First-principles data

When Cu(CH3C(CH2)CH3)* → Cu* + CH3C(CH2)CH3* over the Al-terminated θ-CuAl2 (001) surface is calculated with harmonic transition-state theory on optB88-vdW//rev-vdW-DF2 (remark: the same calculation in rev-vdW-DF2 missed its lab check on barriers; the surface itself rearranges; the saddle has no imaginary mode on a rigid slab; the saddle is mainly another motion than the bond's breaking), the log10 of the backward rate constant in s⁻¹ (300 °C, per site at unit coverages) is 5.6.
We ran DFT-r2SCAN on an O vacancy defect (Vac_O) in ZnGaInO4 (P2/m, No. 10) (ordered cation arrangement, at the O site with 3 In and 1 Zn nearest neighbours, mean distance 2.12 Å, net magnetization 1 μB in charge state +1 and 0 μB in charge state 0, metastable structure in charge state 0) (remark: one charge is never the lowest (negative U)) and found that its mass-weighted displacement ΔQ between the charge states (+1/0) is 6.02 amu^½ Å and its largest displacement of an atom between the charge states (+1/0) is 0.64 Å.
When the gas-phase dissociative ionization e⁻ + SnCl2(NEtMe) → SnCl2⁺ + NEtMe + 2 e⁻ is calculated with ωB97M-V//ωB97X-D3(BJ) (remark: not checked against measurements), the thermochemical threshold energy at 0 K is 10.97 eV.
When V_O near the interfaces of a Hf0.5Zr0.5O2/SiO2 bilayer on Si(001) (2.6 Å into the amorphous SiO2 from interface 3, the second interface of SiO2 with Hf0.5Zr0.5O2, at a site bonded to 1 Hf + 1 Si, Fermi level at the VBM of Si, against O2 molecules) is calculated with HISS (remark: one site in one model; not checked against measurements), the formation energy (charge +2) is 5.59 eV, the formation energy (charge +1) is 6.06 eV and the formation energy (charge 0) is 6.64 eV.
When an O atom (bonded to 1 Ga and 2 Zn; 3.55 Å from the defect) at an O vacancy holding one H (charge +1; as H on metal; the missing O was bonded to 2 Ga and 1 Zn; nearest metals Ga at 1.8 Å, Ga at 2.1 Å, Ga at 3.2 Å, Zn at 3.4 Å and Zn at 3.4 Å) in amorphous In-Ga-Zn oxide (In:Ga:Zn = 1:1:2) is calculated with DFT-r2SCAN (remark: such values missed their lab check; a learned potential made the glass; includes a lasting rearrangement of the glass), the quadrupole coupling C_Q of ¹⁷O is 5.25 MHz and the field-gradient asymmetry η is 0.48.
We ran DFT-HSE06 on H interstitial near the amorphous Hf0.5Zr0.5O2/amorphous SiO2 interface (site in a-Hf0.5Zr0.5O2 at 4.5 Å from interface no. 1, bound to 1 O in the +2 state and to 1 Hf plus 1 Zr in the -2 state) (remark: one site in one model; this method missed its lab check) and found that its isotropic Zr-91 hyperfine coupling of the atom with the most spin (charge state -2) is 79.0 MHz.
We ran scalar-relativistic PBE0 on the isolated neutral Cl–Cs diatomic system (b = 0 trajectory on the lowest electronic state found, as a function of relative translational energy) (remark: not checked against measurements) and found that its distance of closest approach (at 1000 eV) is 0.593 Å and its distance of closest approach (at 3000 eV) is 0.4005 Å.
We ran DFT-PBEsol on Hf0.5Zr0.5O2:Y,F (antipolar Pbca, Y = 6.25% of cations, F = 3.12% of anions) (unstressed, disorder represented by a single Hf15Zr15Y2O62F2 quasirandom cell) (remark: not checked against measurements) and found that its calculated band gap (counting any defect levels) is 3.96 eV.
When Si2Cl6 on a β-Si3N4(0001) substrate with NH2 and NH areal densities of 6.0 and 6.0 nm⁻², respectively (associative (non-dissociative) adsorption at 0.67 nm⁻²) is calculated with RPBE-D3//r²SCAN+rVV10 (remark: not checked against measurements), the adsorption energy (negative if bound) is -0.67 eV.
We ran HISS on an O vacancy in the interfacial region between an amorphous Al2O3 film and the ZnO(11-20) substrate (0.5 Å into the ZnO from interface 1, total charge +1, reaction: H in the O vacancy → the vacancy + H on a nearby anion) (remark: one path at one site in one model; not checked against measurements) and found that its forward barrier is 2.02 eV, its reverse barrier is 0.81 eV and its reaction energy (final less initial state) is 1.20 eV.
We ran DFT-r2SCAN on palladium replacing ruthenium at the fault corresponding to the peak of the [001](110) GSFE curve of AlRu (Pm-3m, No. 221) (remark: not checked against measurements; the reference site may not be converged; this method probably overstates the magnetism; the straight path's top, though a path that relaxes sideways is lower) and found that its segregation energy (on the site nearest the fault plane, negative if bound) is 0.200 eV and its segregation energy (on the lowest site near the fault, negative if bound) is -0.044 eV.
When the reaction Co(iPr-amd)2(g) + Al(CH3CH(CH2)CH3)3(g) → CoAl(s) + 3 CH3C(CH2)CH3(g) + 10/3 CH3CCH(g) + 2 CH3CN(g) + 2 HCN(g) + 47/6 H2(g) (iPr-amd: N,N'-diisopropylacetamidinate) is calculated with RPBE//rev-vdW-DF2 (remark: this method missed its lab check, putting depositions too far uphill), the electronic reaction energy is 11.76 eV, the reaction free energy with each gas at 1 bar (200 °C) is -2.27 eV, the reaction free energy with each gas at 1 bar (300 °C) is -4.68 eV and the reaction free energy with each gas at 1 bar (400 °C) is -7.11 eV.
We ran r²SCAN+rVV10 on a slab model of the monoclinic HfO2 (110) surface (P21/c, free-standing, 8 cation layers) (2 × (O → 2 F) per face per cell, cell area 38 Å²) (remark: not checked against measurements) and found that its mean bond length of F bound to 1 cation (at the surface) is 1.89 Å, its mean Bader charge of F bound to 1 cation (at the surface) is -0.66 e, its mean bond length of F bound to 2 cations (at the surface) is 2.12 Å, its mean Bader charge of F bound to 2 cations (at the surface) is -0.75 e, its mean bond length of F bound to 3 cations (at the surface) is 2.23 Å and its mean Bader charge of F bound to 3 cations (at the surface) is -0.77 e.
When an O atom (bonded to 3 In and 1 Ga; 3.69 Å from the defect) at interstitial H (charge +1; as a hydroxyl; nearest metals In at 2.6 Å, Zn at 2.7 Å, In at 2.7 Å, In at 2.7 Å and In at 2.8 Å) in amorphous In-Ga-Zn oxide (In:Ga:Zn = 2:1:2) is calculated with HSE06 on r²SCAN geometries (remark: such values missed their lab check; a learned potential made the glass), the quadrupole coupling C_Q of ¹⁷O is 3.95 MHz.
We ran r²SCAN+rVV10 on lone antimony atom on a free-standing one-layer 1H-WSe2 membrane with a top-side Se vacancy dimer (remark: not checked against measurements) and found that its barrier to pass through the sheet from where it lands (from above) is 5.63 eV and its barrier to pass through the sheet from where it lands (from below) is 2.48 eV.
We ran optB88-vdW//rev-vdW-DF2 on chd adsorbed on Si-terminated tetragonal MoSi2(112) (chd: 1,3-cyclohexadiene) (remark: the same calculation in rev-vdW-DF2 missed its lab check) and found that its adsorption energy (negative if bound) is -2.01 eV and its formation energy (against CH4(g) and H2(g)) is 4.49 eV.
We ran ωB97M-V//ωB97X-D3(BJ) on the gas-phase dissociative electron attachment e⁻ + V(OMe)3 → V(OMe)2⁻ + OCH3 (remark: not checked against measurements) and found that its thermochemical threshold energy at 0 K is 2.96 eV.
When a Zn atom (bonded to 4 O; 2.50 Å from the defect) at interstitial H (charge +1; as a hydroxyl; nearest metals Ga at 2.4 Å, Zn at 2.5 Å, Zn at 2.5 Å, Ga at 2.7 Å and Ga at 2.8 Å) in amorphous ternary oxide containing gallium and zinc in a mole ratio of 2 to 1 is calculated with DFT-r2SCAN (remark: such values missed their lab check; a learned potential made the glass), the quadrupole coupling C_Q of ⁶⁷Zn is 20.7 MHz and the field-gradient asymmetry η is 0.78.
We ran HSE06 on r²SCAN+rVV10 geometries on zinc blende Ga0.75Sc0.25N doped with 4.17% Y on the cation sites (unstressed, disorder represented by a single Ga34Sc12Y2N48 quasirandom cell) (remark: this method missed its lab check) and found that its calculated band gap (counting any defect levels) is 3.50 eV.
When the reaction Si(OH)(OtBu)3 → C12H27O4Si* + H* (by O-H scission; Si(OH)(OtBu)3 = tris(tert-butoxy)(hydroxy)silane) on bare ruthenium(0001) (cell footprint 1.01 nm²) is calculated with r²SCAN+rVV10 (remark: crowded by its periodic images), the Bader charge of the reacting O atom at the transition state is -1.39 e and the Bader charge of the reacting H atom at the transition state is 0.18 e.
We ran r²SCAN+rVV10 on the reaction Hf* + 4 F* + 3 Zn(C2H5)2(g) → Hf vacancy + HfF(C2H5)3(g) + 3 ZnF(C2H5)(g) at a top Hf atom (originally bonded to 6 F) on HfF4(100) (1.52 nm² cell) (remark: this method missed its lab check on which materials etch) and found that its overall reaction energy per atom removed is 7.16 eV.
We ran DFT-r2SCAN on an O atom (of a hydroxyl; neighbours In at 2.09 Å (which has 5 O), In at 2.19 Å (6 O); H at 0.985 Å; 0.98 Å from the defect) at interstitial H (charge +1; as a hydroxyl; nearest metals In at 2.5 Å, In at 2.7 Å, In at 2.7 Å, In at 2.9 Å and Ga at 2.9 Å) in amorphous mixed oxide of indium, gallium and zinc in the atomic proportions 3:2:1 (remark: not checked against measurements; a learned potential made the glass; without the cell's charged background, about 0.2 eV higher per unit of positive charge; with the core hole its sign may differ) and found that its initial-state O 1s binding-energy shift (relative to its element's mean in the defect-free film) is 0.63 eV and its initial-state O 1s binding-energy shift (relative to the same atom without the defect) is 1.22 eV.
We ran transition-state theory on ωB97M-V//r²SCAN+rVV10 on the reaction O-H* + HfCl4 → O-HfCl3* + HCl (first ligand exchange) on α-quartz SiO2(10-10) with 7.6 vicinal silanols per nm² (cell cross-section 1.31 nm² parallel to the surface) (remark: r2SCAN+rVV10 missed its lab check on barriers; a lower path may exist) and found that its log10 of the rate of crossing the barrier in s⁻¹ (from the gas at 1 Torr, per free site, 400 °C) is 4.3, its log10 of the rate constant of crossing the barrier in s⁻¹ (from the adsorbed state, 100 °C) is 4.9, its log10 of the rate constant of crossing the barrier in s⁻¹ (from the adsorbed state, 200 °C) is 6.7, its log10 of the rate constant of crossing the barrier in s⁻¹ (from the adsorbed state, 300 °C) is 7.9 and its log10 of the rate constant of crossing the barrier in s⁻¹ (from the adsorbed state, 400 °C) is 8.8.
When the gas-phase dissociation WF6(NHMe2)⁻ (in loosely held pieces) → WF5(NHMe2) + F⁻ is calculated with ωB97M-V//ωB97X-D3(BJ) (remark: not checked against measurements), the dissociation energy at 0 K is 3.25 eV.